Simulation summary

With HISS, we obtain for Mg4TaNbN6 (space group C2) a V/N of 10.3 Å³ per atom.
With MACE-MPA-0 (machine-learned potential), we obtain for MgCdS$_2$ (space group I4$_1$/amd, no. 141) a V/N of 19.5 Å³ per atom.
Calculations on In$_2$Ga$_2$BAs$_5$ (space group I$\bar{4}$m2, no. 119) with HISS yield a V/N of 22.5 Å³ per atom.
Calculations on LiZrRhSn (space group F$\bar{4}$3m, no. 216) (-2.25% isotropic strain within the (001) plane) with GGA-PBEsol yield a V/N of 16.0 Å³ per atom.
Calculations on RuSbAs (space group P2$_1$/c, no. 14) with GGA-PBEsol yield a V/N of 19.5 Å³ per atom.
With GGA-PBEsol, we obtain for W$_4$Pt (space group R$\bar{3}$m, no. 166) a V/N of 15.7 Å³ per atom.
Calculations on Sr$_2$PtZn (space group R3m, no. 160) with MS-B86bl yield a V/N of 33.8 Å³ per atom.
Calculations on SrCu3Ag2 (space group Imm2) with MS-B86bl yield a V/N of 18.3 Å³ per atom.
With BEEF-vdW, we obtain for Ba$_9$Te$_2$Se (space group C2/m, no. 12) a V/N of 57.3 Å³ per atom.
Calculations on Cu$_2$SiS$_3$ (space group Cmc2$_1$, no. 36) with HSE yield a V/N of 17.9 Å³ per atom.
Calculations on MgZrO$_3$ (space group R$\bar{3}$c, no. 167) with GGA-PBEsol yield a V/N of 12.0 Å³ per atom.
Calculations on hexagonal Mn3Ge (space group P63/mmc) (-2.4% biaxial strain in the (11-20) plane) with PET-OMat-S (machine-learned potential) yield a V/N of 11.3 Å³ per atom.